Li2Bi (No. 227), on the lattice of Au2Bi by DFT (PBEsol) => calculated band-gap energy 0.00 eV
ferroelectric LiTaO3 (R3c) by HSE06@PBE => calculated band-gap energy 5.65 eV [experiment: band gap 4.7 eV]
Cu2SnGeO4 (No. 164) by r2SCAN meta-GGA => calculated band-gap energy 0.00 eV
NbWMo2Ge8 (No. 47) by DFT (PBE) => calculated band-gap energy 0.00 eV